Simulation summary

PdCd (Pnma) by PET-MAD-S 1.6 (machine-learned potential) -> lowest ω$_{opt}$(Γ) (< 0 if imaginary) 50.09 cm-1
WC-type molybdenum phosphide by r2SCAN -> lowest ω$_{opt}$(Γ) (< 0 if imaginary) 398.8 cm-1, ab-plane electron-phonon resistivity at room temperature 12.47 μΩ·cm, phonon resistivity ρ$_{ph}$ parallel to c at room temperature 9.163 μΩ·cm, λ 0.280, electronic mean free path ℓ at room temperature 10.63 nm
In$_{3}$PAsSb (C222$_{1}$, #20) by r2SCAN -> lowest ω$_{opt}$(Γ) (< 0 if imaginary) 47.20 cm-1, average lattice thermal conductivity at room temperature 13.21 W m⁻¹ K⁻¹, direction-averaged lattice contribution to the thermal conductivity at room temperature with every element isotopically pure 13.24 W m⁻¹ K⁻¹
LiCuSc$_{2}$S$_{4}$ (I$\bar{4}$2m, #121), at the lattice parameters of LiCuSc$_{2}$Se$_{4}$ by r2SCAN -> lowest ω$_{opt}$(Γ) (< 0 if imaginary) 72.59 cm-1